DFT results

## wurtzite-structure GaN containing 8.33 at.% beryllium and 8.33 at.% germanium relative to total cations, zero stress, one Ga40Be4Ge4N48 special quasirandom structure (SQS)
hybrid DFT (HSE06) results
remark: not checked against measurements
static dielectric constant perpendicular to c at fixed strain: 9.49
ε_zz (static, z ∥ c) at constant strain: 10.69

## Gd-doped wurtzite GaN with Gd on 33.3% of cation sites, (0001) film, +1% epitaxial strain, one Ga32Gd16N48 SQS supercell
DFT (LDA) results
remark: not checked against measurements
static dielectric constant perpendicular to c at fixed strain: 12.42
ε_zz (static, z ∥ c) at constant strain: 16.09

## B-doped wurtzite GaN with B on 12.5% of cation sites, zero stress, one Ga42B6N48 special quasirandom structure (SQS)
r2SCAN+rVV10 results
remark: not checked against measurements
static dielectric constant perpendicular to c at fixed strain: 9.95
ε_zz (static, z ∥ c) at constant strain: 11.44

## wurtzite Al0.67Sc0.33N with Ga on 16.7% of the cation sites, stress-free, one quasi-random Al24Sc16Ga8N48 cell
hybrid DFT (HSE06) results
static dielectric constant perpendicular to c at fixed strain: 9.50
ε_zz (static, z ∥ c) at constant strain: 12.80

## Lu-doped wurtzite Al0.67Sc0.33N with Lu on 4.17% of cation sites, zero stress, one Al30Sc16Lu2N48 special quasirandom structure (SQS)
r2SCAN+rVV10 results
static dielectric constant perpendicular to c at fixed strain: 9.60
ε_zz (static, z ∥ c) at constant strain: 13.41

## In-doped wurtzite GaN with In on 33.3% of cation sites, zero stress, one Ga32In16N48 special quasirandom structure (SQS)
DFT-PBEsol results
remark: not checked against measurements
static dielectric constant perpendicular to c at fixed strain: 11.55
ε_zz (static, z ∥ c) at constant strain: 12.80

## wurtzite AlN with In on 8.33% of the cation sites, (0001) film at -1% biaxial strain, one quasi-random Al44In4N48 cell
DFT-PBEsol results
remark: not checked against measurements
static dielectric constant perpendicular to c at fixed strain: 8.43
ε_zz (static, z ∥ c) at constant strain: 9.91

## wurtzite AlN with B on 4.17% of the cation sites and La on 4.17% of the cation sites, stress-free, one quasi-random Al44B2La2N48 cell
hybrid DFT (HSE06) results
static dielectric constant perpendicular to c at fixed strain: 8.89
ε_zz (static, z ∥ c) at constant strain: 10.43

## wurtzite GaN with Sc on 8.33% of the cation sites, (0001) film at +3% biaxial strain, one quasi-random Ga44Sc4N48 cell
DFT-PBEsol results
remark: not checked against measurements
static dielectric constant perpendicular to c at fixed strain: 11.44
ε_zz (static, z ∥ c) at constant strain: 12.62

## Er-doped wurtzite AlN with Er on 4.17% of cation sites, zero stress, one Al46Er2N48 special quasirandom structure (SQS)
DFT-PBEsol results
static dielectric constant perpendicular to c at fixed strain: 8.55
ε_zz (static, z ∥ c) at constant strain: 10.21

## wurtzite AlN with Sc on 16.7% of the cation sites, (0001) film at +1% biaxial strain, one quasi-random Al40Sc8N48 cell
DFT (LDA) results
remark: not checked against measurements
static dielectric constant perpendicular to c at fixed strain: 9.08
ε_zz (static, z ∥ c) at constant strain: 11.97

## wurtzite ZnO with Li on 25% of the cation sites and Sc on 25% of the cation sites, stress-free, one quasi-random Zn24Li12Sc12O48 cell
hybrid DFT (HSE06) results
remark: not checked against measurements
static dielectric constant perpendicular to c at fixed strain: 8.77
ε_zz (static, z ∥ c) at constant strain: 15.41